Calculations on ScPd3H (#221) with GGA-PBEsol yield an electron-phonon-coupling-weighted log-average phonon energy of 15.2 meV and a λ⟨ω²⟩ of 59 meV².

Calculations on Ca4Cu3H12 (#229) with GGA-PBEsol yield an electron-phonon-coupling-weighted log-average phonon energy of 52.4 meV, a defect-free London length λ_L of 69 nm, a superconducting coherence length in the clean limit of 1228 nm and a λ⟨ω²⟩ of 2323 meV².

Calculations on Sr2AgCd (#225) with GGA-PBEsol yield an electron-phonon-coupling-weighted log-average phonon energy of 7.1 meV, a defect-free London length λ_L of 47 nm, a superconducting coherence length in the clean limit of 2959 nm and a λ⟨ω²⟩ of 33 meV².

With GGA-PBEsol, we obtain for Sc2GeB2 (#187) an electron-phonon-coupling-weighted log-average phonon energy of 12.0 meV, a defect-free London length λ_L of 54 nm, a superconducting coherence length in the clean limit of 84 nm, a spread of SC gap Δ(k) over the FS of 157 % and a λ⟨ω²⟩ of 659 meV².

Calculations on Sc2ReOs3 (#194) with GGA-PBEsol yield an electron-phonon-coupling-weighted log-average phonon energy of 14.2 meV, a defect-free London length λ_L of 68 nm, a superconducting coherence length in the clean limit of 17 nm, a spread of SC gap Δ(k) over the FS of 34 % and a λ⟨ω²⟩ of 278 meV².

Calculations on orthorhombic osmium diboride with GGA-PBEsol yield an electron-phonon-coupling-weighted log-average phonon energy of 21.6 meV, a defect-free London length λ_L of 52 nm, a superconducting coherence length in the clean limit of 580 nm, a spread of SC gap Δ(k) over the FS of 41 % and a λ⟨ω²⟩ of 703 meV².

With GGA-PBEsol, we obtain for Li4Pb7 (Immm) an electron-phonon-coupling-weighted log-average phonon energy of 5.7 meV, a defect-free London length λ_L of 50 nm, a superconducting coherence length in the clean limit of 349 nm, a spread of SC gap Δ(k) over the FS of 23 % and a λ⟨ω²⟩ of 74 meV².

With GGA-PBEsol, we obtain for TiCuAuZn (#216) an electron-phonon-coupling-weighted log-average phonon energy of 5.8 meV, a defect-free London length λ_L of 66 nm, a superconducting coherence length in the clean limit of 918 nm, a λ⟨ω²⟩ of 76 meV² and a thermodynamic critical field H_c at 0 K of 4 mT.

Calculations on La5AcIn2 (#139) with GGA-PBEsol yield an electron-phonon-coupling-weighted log-average phonon energy of 7.0 meV, a defect-free London length λ_L of 78 nm, a superconducting coherence length in the clean limit of 16 nm, a spread of SC gap Δ(k) over the FS of 23 %, a λ⟨ω²⟩ of 94 meV² and a clean-limit depairing current density of 102 MA/cm².

With GGA-PBEsol, we obtain for B32 LiZn an electron-phonon-coupling-weighted log-average phonon energy of 17.0 meV, a defect-free London length λ_L of 30 nm, a superconducting coherence length in the clean limit of 2479 nm and a λ⟨ω²⟩ of 254 meV².

Calculations on CaAcSb (#139) with GGA-PBEsol yield an electron-phonon-coupling-weighted log-average phonon energy of 9.0 meV and a λ⟨ω²⟩ of 35 meV².

With GGA-PBEsol, we obtain for ScAg2Al (#225) an electron-phonon-coupling-weighted log-average phonon energy of 11.1 meV and a λ⟨ω²⟩ of 96 meV².